Calculated properties

Calculations on PtZn2Cu4 [R3m] with PET-OMat-S (machine-learned potential) yield a compression modulus of 128 GPa.
Calculations on Sc3Ag3VTe8 [R-3m] with PBEsol+SOC yield a magnetic moment of 0.11 μB per atom.